Computed values

BiCrS₃ in P2₁/m | r2SCAN+rVV10 | electron mass within layers: 0.80 m_e | electron density of states mass: 1.2 m_e | effective density of conduction states at 300 K: 3.3e+19 per cm³ | distance to the next conduction band of its spin: 0.08 eV | distance to the conduction bottom of the other spin: 0.60 eV | hole mass: 1.0 m_e
Y₂SnCl₈ in C2/m | r2SCAN+rVV10 | electron mass within layers: 1.3 m_e | electron density of states mass: 1.4 m_e | effective density of conduction states at 300 K: 4.3e+19 per cm³ | distance to the next conduction band: 0.34 eV | hole mass: 3.0 m_e | hole mass within layers: 2.7 m_e
RbTl₂F₃ in Pmc2₁ | r2SCAN+rVV10 | electron mass within layers: 0.38 m_e | electron density of states mass: 0.62 m_e | effective density of conduction states at 300 K: 1.2e+19 per cm³ | distance to the next conduction band: 1.42 eV | hole mass: 1.9 m_e | hole mass within layers: 1.4 m_e
C7H7CoNO6 in C2/c | r2SCAN+rVV10 | electron mass within layers: 4.6 m_e | electron density of states mass: 5.2 m_e | effective density of conduction states at 300 K: 2.9e+20 per cm³ | distance to the next conduction band of its spin: 0.01 eV | hole density of states mass: 23 m_e | effective density of valence states at 300 K: 2.8e+21 per cm³